DFT results

When the ligand transfer F* + SiHCl(CH3)2 → H* + SiFCl(CH3)2, which hands H to a top Al atom (originally bonded to 2 O and 2 F) on fluorinated α-Al2O3(0001), with 10.2 F per nm² (1.37 nm² cell) is calculated with r2SCAN+rVV10 (remark: the starting site has a lower form), the transition-state Bader charge of the reacting Al atom is 2.57 e, the transition-state Bader charge of the reacting F atom is -0.90 e, the transition-state Bader charge of the reacting Si atom is 2.95 e and the transition-state Bader charge of the reacting H atom is -0.75 e.